Computed values

According to HSE06 ΔSCF on r²SCAN+rVV10 geometries, a C atom (bonded to H and 2 C; one of 4 alike) of intact adsorbed MgCp2 on amorphous SiO<sub>2</sub> with a surface OH density of 4.1 nm⁻² (coverage 0.69 per nm²) (remark: not checked against measurements; one small patch, and a learned potential made the glass; the surface is metastable, as it has a lower form; partly dissociated, with a bond stretched by over 18%) has a core-level C 1s binding-energy shift (relative to C bonded to H, 2 C and Mg in gaseous MgCp2) of -1.27 eV.
At the transition-state theory on r²SCAN+rVV10 level, the reaction P-O + HF → P-F + H-O of one molecule with one P-O bond in Si<sub>32</sub>P<sub>4</sub>O<sub>74</sub> supercell representing PSG with Si/P = 8 (at one 1.58 Å bond picked for a low transition state, with the attacked P bonded to 4 O, and the leaving O to 2 P at an angle of 132° to the bond) (remark: not checked against measurements; the glass is a bond-switching model; other bonds change too; the highest of 3 saddles; the molecule is no longer intact at the start; the H passes by way of another atom; rough, as the saddle's unstable mode wasn't resolved; a higher saddle may lie on the way; no tunnelling or back reaction) shows a log10 of the prefactor in s⁻¹ (including the zero-point term, 25 °C) of 14.4, a log10 of the rate constant in s⁻¹ (once the molecule is beside the bond, 400 °C) of 8.1, a log10 of the prefactor in s⁻¹ (including the zero-point term, 400 °C) of 13.8, a log10 of the rate constant in s⁻¹ (once the molecule is beside the bond, 900 °C) of 10.3 and a log10 of the prefactor in s⁻¹ (including the zero-point term, 900 °C) of 13.6.